First-principles data

Task: estimate the DFT-PBEsol result for AlZrC2 in R-3m, no. 166.
Answer: DOS near EF (about ±0.2 eV) 0.577 states/eV per atom, Fermi-surface average of vF 4.409 10⁵ m/s, polycrystalline shear modulus in the Voigt-Reuss-Hill approximation 84.63 GPa, isotropic Young's modulus in the Voigt–Reuss–Hill (VRH) scheme 223.1 GPa, elastic stiffness coefficient c11 380.9 GPa and elastic stiffness coefficient c12 129.4 GPa

Q: What does DFT (LDA) give for B2 RuGa in Pm-3m, no. 221 (-1% biaxial strain in the (110) plane)?
A: The DOS near EF (about ±0.2 eV) is 0.854 states/eV per atom, the Fermi-surface average of vF is 4.963 10⁵ m/s, the intraband plasma frequency ωp (isotropic average) is 7.766 eV, the direction-averaged ρλ is 5.554 10⁻¹⁶ Ω m², the total energy per atom referenced to zero strain is 3.695 meV per atom and the mean in-plane normal stress in the tension-positive convention is -4.545 GPa.

Q: What does DFT-PBEsol give for RhCu in P3m1, no. 156 (on the lattice of AlCu)?
A: The DOS near EF (about ±0.2 eV) is 1.188 states/eV per atom, the Fermi-surface average of vF is 2.979 10⁵ m/s, the intraband plasma frequency ωp (isotropic average) is 5.490 eV, the unscreened plasma energy in the basal plane is 5.844 eV, the ħω_p,c is 4.704 eV and the direction-averaged ρλ is 7.155 10⁻¹⁶ Ω m².

Task: estimate the DFT (LDA) result for HfC in Fm-3m (on the lattice of TaC).
Answer: DOS near EF (about ±0.2 eV) 0.135 states/eV per atom, intraband plasma frequency ωp (isotropic average) 3.605 eV and direction-averaged ρλ 26.60 10⁻¹⁶ Ω m²

Q: What does DFT (LDA) give for Ga2NP in P3m1?
A: The DOS near EF (about ±0.2 eV) is 0.085 states/eV per atom.

Task: estimate the rSCAN result for ZrPd2 in I4/mmm.
Answer: DOS near EF (about ±0.2 eV) 0.571 states/eV per atom and Fermi-surface average of vF 4.224 10⁵ m/s

Task: estimate the DFT (LDA) result for NbCo2Al in P4/mmm, no. 123.
Answer: DOS near EF (about ±0.2 eV) 0.695 states/eV per atom and Fermi-surface average of vF 3.994 10⁵ m/s

Task: estimate the RPBE result for WMoSi in F-43m, no. 216 (on the lattice of WRuSi).
Answer: DOS near EF (about ±0.2 eV) 0.712 states/eV per atom and Fermi-surface average of vF 5.151 10⁵ m/s

Task: estimate the DFT-PBE result for AlB2-type niobium diboride (+1% biaxial strain in the (11-20) plane).
Answer: DOS near EF (about ±0.2 eV) 0.368 states/eV per atom, Fermi-surface average of vF 7.718 10⁵ m/s, intraband plasma frequency ωp (isotropic average) 8.216 eV, direction-averaged ρλ 6.174 10⁻¹⁶ Ω m², total energy per atom referenced to zero strain 3.412 meV per atom and mean in-plane normal stress in the tension-positive convention 5.934 GPa

Task: estimate the DFT-r2SCAN result for rocksalt lanthanum monoselenide.
Answer: DOS near EF (about ±0.2 eV) 0.608 states/eV per atom, Fermi-surface average of vF 6.815 10⁵ m/s, intraband plasma frequency ωp (isotropic average) 5.472 eV and direction-averaged ρλ 12.06 10⁻¹⁶ Ω m²

Task: estimate the LDA (VWN) result for β1-Cu3Al.
Answer: DOS near EF (about ±0.2 eV) 0.268 states/eV per atom and Fermi-surface average of vF 11.77 10⁵ m/s

Q: What does DFT-r2SCAN give for L12 ZrIr3?
A: The DOS near EF (about ±0.2 eV) is 0.637 states/eV per atom, the Fermi-surface average of vF is 5.331 10⁵ m/s, the polycrystalline shear modulus in the Voigt-Reuss-Hill approximation is 165.3 GPa, the isotropic Young's modulus in the Voigt–Reuss–Hill (VRH) scheme is 416.6 GPa, the elastic stiffness coefficient c11 is 440.1 GPa and the elastic stiffness coefficient c12 is 214.9 GPa.